Simulation summary

## NaMo3Se3 (P63/m), -1.5% biaxial strain in the (11-20) plane
PBE results
elastic strain energy: 4.596 meV atom⁻¹
mean in-plane stress σ∥ (positive = tensile): -2.182 GPa

## HfO8SiTi2 (Pm, No. 6), [010] axis strained uniaxially by -1.5%
MACE-MPA-0+D3(BJ) (machine-learned potential) results
elastic strain energy: 2.401 meV atom⁻¹
uniaxial stress σ (positive in tension): -5.031 GPa